First-principles data

Ni$_2$AuCu in C2/m
functional: PET-OMat-S (machine-learned potential)
largest normal-mode wavenumber at the simulation cell's Brillouin-zone center: 242.5 cm⁻¹

In$_2$AlGaPAs$_3$ in Cm
functional: r2SCAN
largest normal-mode wavenumber at the simulation cell's Brillouin-zone center: 385.1 cm⁻¹
alloy formation enthalpy from the Fmm2 parent compounds In$_2$Al$_2$PAs$_3$ and In$_2$Ga$_2$PAs$_3$: 1.156 meV/atom

MgNiO$_2$ in Pmmm, under uniaxial strain of -3% in the [001] direction
functional: PBEsol
largest normal-mode wavenumber at the simulation cell's Brillouin-zone center: 606.2 cm⁻¹
largest local spin magnetic moment μ$_{spin}$: 1.270 μB
E$_{strain}$: 8.954 meV/atom
uniaxial tensile stress (negative in compression): -11.15 GPa

Ca2SiGeO6 in Fm-3m
functional: r2SCAN
largest normal-mode wavenumber at the simulation cell's Brillouin-zone center: 918.6 cm⁻¹

ordered Hf$_{0.5}$Zr$_{0.5}$S$_2$ in P2/m
functional: r2SCAN+D3(BJ)
largest normal-mode wavenumber at the simulation cell's Brillouin-zone center: 345.4 cm⁻¹
alloy formation enthalpy from the R-3m parent compounds HfS$_2$ and ZrS$_2$: 0.716 meV/atom

BeCuAuSiSe4 in I-4
functional: HSE06
largest normal-mode wavenumber at the simulation cell's Brillouin-zone center: 508.5 cm⁻¹

In$_4$Ge$_2$TeS in I-4
functional: HSE06
largest normal-mode wavenumber at the simulation cell's Brillouin-zone center: 246.1 cm⁻¹
alloy formation enthalpy from the I-42d parent compounds In$_2$GeTe and In$_2$GeS: 16.96 meV/atom

zinc carbodiimide in C2/m
functional: r2SCAN
largest normal-mode wavenumber at the simulation cell's Brillouin-zone center: 2072 cm⁻¹

CuSCO$_3$F$_3$ in R-3
functional: SevenNet-0+D3(BJ) (machine-learned potential)
largest normal-mode wavenumber at the simulation cell's Brillouin-zone center: 1119 cm⁻¹

ordered SnS$_{1.5}$Te$_{0.5}$ in C2/m
functional: r2SCAN+D3(BJ)
largest normal-mode wavenumber at the simulation cell's Brillouin-zone center: 313.0 cm⁻¹

Li$_2$LaPd$_2$ in Fmmm
functional: PET-MAD-S 1.6 (machine-learned potential)
largest normal-mode wavenumber at the simulation cell's Brillouin-zone center: 407.3 cm⁻¹

SnZrI$_6$ in R-3
functional: LDA
largest normal-mode wavenumber at the simulation cell's Brillouin-zone center: 169.1 cm⁻¹

L10 ZnPt in P4/mmm
functional: MACE-MPA-0 (machine-learned potential)
largest normal-mode wavenumber at the simulation cell's Brillouin-zone center: 175.8 cm⁻¹

Tl$_5$P$_3$S$_3$ in Pmm2
functional: r2SCAN
largest normal-mode wavenumber at the simulation cell's Brillouin-zone center: 319.1 cm⁻¹

LuScIn$_2$ in P4/mmm
functional: PET-MAD-S 1.6 (machine-learned potential)
largest normal-mode wavenumber at the simulation cell's Brillouin-zone center: 197.1 cm⁻¹
alloy formation enthalpy from the P4/mmm parent compounds ScIn and LuIn: 7.785 meV/atom

Ru$_2$N in Pnnm
functional: PET-MAD-S 1.6 (machine-learned potential)
largest normal-mode wavenumber at the simulation cell's Brillouin-zone center: 634.9 cm⁻¹